Computed values

| crystal | symmetry | method | remark | result |
|---|---|---|---|---|
| AlCoCuW | P4mm, No. 99 | EAM (force field) | doubtful: it relaxed to a cell whose proportions differ from the given one's by over 8% | bulk elastic modulus 157 GPa |
| MoO$_6$Y$_3$ | R$\bar{3}$, No. 148 | CHGNet 0.3.0 (machine-learned potential) | - | mean atomic volume 14.6 Å³/atom |